Simulation summary

Q: What does rev-vdW-DF2 give for HCl_ad on the NiSi(111) facet terminated by both Ni and Si and already bearing O adatoms at an areal density of 10.4 nm⁻² (surface cell area 1.16 nm²) (remark: this method missed its lab check on clean surfaces; the surface itself rearranges; the layer rearranges into a lower form than its reference; the layer has a lower arrangement that the search missed; the search may have missed a lower arrangement of the layer; may include a further rebuilding of the surface)?
A: The adsorption energy E_ads (negative = bound) is -0.32 eV.

Task: estimate the RPBE-D3//r2SCAN+rVV10 result for GeH4(ads) on dehydrated amorphous SiO2, 1.4 free OH per 100 Å², strained Si exposed (adsorbed as the whole molecule, 0.69 per square nanometre) (remark: the same calculation in r2SCAN+rVV10 missed its lab check; one small patch, and a learned potential made the glass; the surface is metastable, as it has a lower form).
Answer: adsorption energy (negative if bound) -0.29 eV

Q: What does vdW-DF2 give for Ta(NMe2)5 adsorbed on bare Cu(111) (adsorbed as the whole molecule, 0.67 per square nanometre) (remark: the same calculation in r2SCAN+rVV10 missed its lab check)?
A: The adsorption energy (negative if bound) is -0.79 eV.

Q: What does r2SCAN+rVV10 give for AlMe2Cl adsorbed on amorphous Si2N2O with 1.7 NH2, 3.4 OH and 3.4 NH per nm² (coverage 0.85 per nm², intact) (remark: not checked against measurements; one small patch, and a learned potential made the glass; counts from the monomer, though the vapour can be largely dimers; the surface is metastable, as it has a lower form)?
A: The adsorption energy (negative if bound) is -1.64 eV.

Task: estimate the RPBE//rev-vdW-DF2 result for Si2H6 adsorbed on Si-terminated HfSi(210) (axes b < c < a) (remark: the same calculation in rev-vdW-DF2 missed its lab check).
Answer: adsorption energy E_ads (negative = bound) -0.68 eV and formation energy referenced to gas-phase SiH4 and H2 -0.56 eV

Task: estimate the r2SCAN+rVV10//rev-vdW-DF2 result for SiCl2 adsorbed on the Si-terminated (10-11) surface of hexagonal MoSi2 (remark: the same calculation in rev-vdW-DF2 missed its lab check; some starts fell apart, so it may be short-lived).
Answer: adsorption energy E_ads (negative = bound) -2.75 eV and formation energy (gas-phase references: HCl, SiH4, H2) -2.66 eV

Q: What does RPBE-D3//r2SCAN+rVV10 give for TiCl4 on the clean wurtzite ZnO(10-10) surface (adsorbed as the whole molecule, 0.75 per square nanometre) (remark: not checked against measurements; at best metastable, as a reacted form is lower in r2SCAN+rVV10)?
A: The adsorption energy (negative if bound) is -2.83 eV.

Q: What does r2SCAN+rVV10//rev-vdW-DF2 give for adsorbed I atom on I-precovered Ru(0001), precoverage 5.9 × 10¹⁴ cm⁻² (surface cell area 1.02 nm²) (remark: the same calculation in rev-vdW-DF2 missed its lab check on clean surfaces)?
A: The adsorption energy E_ads (negative = bound) is -2.74 eV and the ΔΔE_ads vs. clean surface (positive = weaker binding) is 1.16 eV.

Task: estimate the HSE06-D3//r2SCAN+rVV10 result for HF(ads) on a-Al2O3, OH site density 7.2 /nm² (adsorbed as the whole molecule, 0.90 per square nanometre) (remark: not checked against measurements; one small patch, and a learned potential made the glass; the surface is metastable, as it has a lower form; at best metastable, as a reacted form is lower in r2SCAN+rVV10).
Answer: adsorption energy (negative if bound) -0.86 eV

Task: estimate the r2SCAN+rVV10//rev-vdW-DF2 result for IrF5 on the silicon-terminated IrSi(011) surface, Miller index referred to axes b < a < c (remark: the same calculation in rev-vdW-DF2 missed its lab check; some starts fell apart, so it may be short-lived).
Answer: adsorption energy E_ads (negative = bound) -6.37 eV and E_form (ref. Ir(s), HF(g), H2(g)) -0.05 eV

Task: estimate the RPBE-D3//r2SCAN+rVV10 result for MoOCl4 on a Si(100)-(2×1) slab whose dimers each hold one OH and one H, with all OH on the same side of the row (adsorbed as the whole molecule, 0.85 per square nanometre) (remark: not checked against measurements; the gap nearly closes, so it's sensitive to the cell and method; at best metastable, as a reacted form is lower in r2SCAN+rVV10).
Answer: adsorption energy (negative if bound) -1.09 eV

Task: estimate the RPBE-D3//r2SCAN+rVV10 result for HBr adsorbed on the hydroxylated monoclinic HfO2 (-111) surface (2.3 terminal OH/nm² and 2.3 bridging OH/nm²) (adsorbed as the whole molecule, 0.76 per square nanometre) (remark: not checked against measurements; at best metastable, as a reacted form is lower in r2SCAN+rVV10).
Answer: adsorption energy (negative if bound) -0.50 eV

Q: What does RPBE//rev-vdW-DF2 give for C2H6* on Ni(111) (remark: the same calculation in rev-vdW-DF2 missed its lab check)?
A: The adsorption energy E_ads (negative = bound) is 0.17 eV and the formation energy referenced to gas-phase CH4 and H2 is 0.99 eV.

Q: What does HSE06-D3//r2SCAN+rVV10 give for C2H6 adsorbed on Si0.5Ge0.5(100), with OH on each dimer's Si and H on its Ge, on alternate sides of the row (coverage 0.82 per nm², intact) (remark: not checked against measurements; one random arrangement of the alloy)?
A: The adsorption energy (negative if bound) is -0.26 eV.

Q: What does rev-vdW-DF2 give for CH3 adsorbed on Al-terminated θ-CuAl2(001) precovered with 8.2 CH3 per nm² (surface cell area 1.46 nm²) (remark: this method missed its lab check on clean surfaces; the surface itself rearranges; the layer rearranges into a higher form than its reference, and a lower one may exist)?
A: The adsorption energy E_ads (negative = bound) is -1.28 eV and the ΔΔE_ads vs. clean surface (positive = weaker binding) is 0.99 eV.

Task: estimate the RPBE//rev-vdW-DF2 result for SiH3CH3 on MnP-type RhSi(011), Si-terminated, in the b < a < c axis setting (remark: the same calculation in rev-vdW-DF2 missed its lab check).
Answer: adsorption energy E_ads (negative = bound) 0.17 eV and formation energy (gas-phase references: CH4, SiH4, H2) 0.49 eV